Simulation summary

Formula & Symmetry & Case & Method & Remark & Result & observed \\
\hline
PbF$_{3}$ & - & (001) thin film, ~9 Å thick, outermost F replaced by Cl & DFT-PBEsol & - & electron affinity χ 5.61 eV & - \\
CrAu$_{6}$In & P4/mmm, no. 123 & $\mathrm{Co_{Cr}}$ center, 1/4 substitution & DFT-r2SCAN & not the ground state & net magnetic moment of the simulation cell (spin only) 14.78 μ_B; maximum spin magnetic moment on a single atom 4.005 μ_B & - \\
HfZrNiSi3 & Pm & - & DFT-r2SCAN & - & a 3.752 Å; lattice constant b 3.654 Å; c-axis lattice parameter 7.272 Å; D$_{calc}$ 7.118 g/cm³; average nearest-neighbor distance ⟨d$_{NN}$⟩ 2.594 Å; mean interatomic distance between hafnium and its 10 nearest neighbouring atoms 2.734 Å & - \\
IrRhZnSn (110) & F-43m, no. 216 & 8.8 Å slab & DFT-HSE06 & - & average DOS within approximately ±0.2 eV of the Fermi level 0.412 states/eV per atom & - \\
In$_{2}$Ga$_{2}$BAs$_{5}$ & Cm, no. 8 & $\mathrm{Ge_{As}}$ center (site 2 of 5), 1/15 substitution & DFT-HSE06 & doubtful: it includes the strain energy of another functional's geometry & substitution energy E$_{sub}$ 1.40 eV & - \\
ordered LaRuGe$_{0.5}$Si$_{0.5}$ & P4mm, no. 99 & - & MACE-MPA-0 (machine-learned potential) & - & incompressibility 52 GPa & - \\
SrMgAu (001) & Pnma, no. 62 & 8.9 Å slab & DFT (LDA) & - & average DOS within approximately ±0.2 eV of the Fermi level 0.601 states/eV per atom & - \\
La$_{2}$PtPd & - & (11-20) thin film, ≈8-Å-thick layer, film plane {110} in the underlying cubic frame, outermost La exchanged for Lu & HSEsol & - & computed bandgap energy 0.00 eV & - \\
low-cristobalite aluminum phosphate & C222$_{1}$, no. 20 & - & DFT-r2SCAN & - & computed bandgap energy 6.32 eV & AlPO4 (phase not stated): optical gap = 8.1 eV \\
Cd5HgS3Se3 & Cm & - & TM & doubtful: it includes the strain energy of another functional's geometry & mixing enthalpy with respect to R3m Hg$_{2}$SSe and R3m Cd$_{2}$SSe 4.497 meV/atom & - \\
La8SbP3Te4 & R-3m & neutral Te vacancy (site 2 of 2), 32-atom cell, from the pure elements & DFT (LDA) & doubtful: it includes the strain energy of another functional's geometry & defect formation enthalpy ΔH$_{f}$ 4.26 eV & - \\
gamma′-TaCo$_{3}$ & - & $\mathrm{Cr_{Co}}$ center, 1/24 substitution & DFT-r2SCAN & doubtful: the cells may be in different spin or electronic states, so their differences needn't come from the stated change & average DOS within approximately ±0.4 eV of the Fermi level 0.679 states/eV per atom & - \\